DFT results

wurtzite CdS (P63mc), interstitial Pd | DD-RSH-CAM (remark: a lower state may be missing; this method missed its lab check on levels) | 0–0 transition energy for electron capture starting from charge state +1 1.48 eV | Franck-Condon shift dFC for capture of an electron by a center of charge +1 0.45 eV | mean phonon energy Eph for capture of an electron by the +1 charge state 24 meV | S (Huang–Rhys, lower bound) for e⁻ capture at q = +1 18.8 | classical electron capture barrier for charge state +1 0.60 eV | vertical emission energy for radiative electron capture by the +1 state 1.04 eV
wurtzite CdSe (P63mc), Pt on Cd's site | r²SCAN+rVV10 with HSE06 band edges | 0–0 transition energy for electron capture starting from charge state +1 0.95 eV | Franck-Condon shift dFC for capture of an electron by a center of charge +1 0.28 eV | mean phonon energy Eph for capture of an electron by the +1 charge state 16 meV | S (Huang–Rhys, lower bound) for e⁻ capture at q = +1 17.0 | classical electron capture barrier for charge state +1 0.41 eV | FWHM at 300 K of the luminescence from electron capture by a centre of charge +1 0.29 eV